DFT results

europium(II) fluoride (EuF<sub>2</sub>) [Fm-3m] by r2SCAN → ΔH<sub>f</sub> -4.09 eV per atom; vs lab value: formation enthalpy -4.104 eV/atom
Ag<sub>10</sub>Te [I4/mmm] by r2SCAN+rVV10 → atomic volume 18.8 Å³ per atom
NiTe2 [P63/mmc] by r2SCAN → magnetic moment per atom 0.00 μB/atom
BeAl<sub>2</sub>SiN<sub>4</sub> [Pna2<sub>1</sub>] by HSE06 → computed smallest direct gap 6.54 eV
Y2Al2C3 [R-3m] by r2SCAN → ρ 4.55 g/cm³, energy relative to competing phases -10 meV/atom, cohesion energy 5.95 eV per atom
Ge<sub>4</sub>TeSe<sub>3</sub> [Pmn2<sub>1</sub>] by r2SCAN+rVV10 → magnetic moment per atom 0.00 μB/atom
β-Zn(OH)Cl, (102)-oriented surface by r2SCAN → surface formation energy 0.30 J/m2
Pb2MnO4 [P42/mbc] by r2SCAN → bulk modulus 72 GPa
Mg<sub>6</sub>TiO<sub>8</sub> [C2] by HSE06 → ΔH<sub>f</sub> -2.88 eV per atom
ScTiO<sub>3</sub> [R-3] by r2SCAN+U → maximum local magnetic moment 0.67 Bohr magnetons, μ_0M_s 0.00 T, lowest energy among non-FM spin configurations, referenced to FM -1 meV per magnetic atom
Mg3In2AlP3Se2S [Pmn21], carriers: holes by HSE06 with spin-orbit coupling where it matters, averaged at 300 K, over all directions → HSE06 mean hole effective mass m<sub>h</sub>* 0.49 m₀
beta-gallium selenide, (0001)-oriented surface by r2SCAN+rVV10 → surface formation energy 0.13 J/m2